Crystal	Symmetry	System	Theory	Result	experimental value
Ti3Co2Ni	C2/c	-2.25% uniaxial strain along [001], other dimensions held	MACE-MPA-0 (machine-learned potential)	energy relative to the unstrained cell 5.512 meV/atom; uniaxial stress, positive in tension -5.978 GPa	-
B6Sb	R-3m	-	PET-OMAD-S (machine-learned potential)	elastic constant C44 117.7 GPa; Poisson's ratio (Hill average) 0.185; longitudinal speed of sound in a polycrystal 8.623 km/s; transverse speed of sound in a polycrystal 5.362 km/s; elastic Debye temperature 811.6 K	-
CrB (chromium monoboride)	Cmcm	+4.5% shear strain between [001] and [010]	HSE06 hybrid DFT	theoretical band gap 0.00 eV	unstrained CrB (orthorhombic, Bf type, Cmcm): band gap 0 eV (metallic, no gap)
SnNb2O6 (tin niobate)	C2/c	-	HSE06 hybrid DFT	theoretical smallest direct gap 2.659 eV; median energy of the optical transitions 6.617 eV	-
Pb4Sn2S3Te3	P3m1	-	evGW@r2SCAN	theoretical smallest direct gap 0.541 eV	-
Ca2In3MnS8	R-3m	-	SevenNet-l3i5 (machine-learned potential)	bulk modulus 56 GPa	-
Pd2CuGa	P4/mmm	+1.6% biaxial strain in the (001) plane, other dimensions held	DFT (PBEsol)	lowest optical phonon at the zone centre (negative if imaginary) 104.1 cm⁻¹	-
CaSnTe2	P4/mmm	-	DFT (PBEsol)	lowest optical phonon at the zone centre (negative if imaginary) 26.15 cm⁻¹	-
NiIn2O4	Fd-3m	spins ferromagnetic	r2SCAN meta-GGA	density of states within about 0.4 eV of the Fermi level 0.455 states/eV per atom; spin polarisation near the Fermi level -99.09 %; largest spin moment on one atom 1.650 μB	-
Fe3Ni5	R-3m	-1.6% biaxial strain in the (0001) plane	MEAM (force field)	volume 11.1 Å³/atom	-
Ti3AsO2	P-3m1	on the lattice of Ti3PO2	PBEsol+DMFT	largest lasting moment of a d shell in the paramagnet 0.250 μB; largest instantaneous moment of a d shell 1.588 μB; mass enhancement of the quasiparticles 1.338	-
C4H10N4S2	P-1	at 4 GPa	TASK	mean electron mass 1.96 m_e	-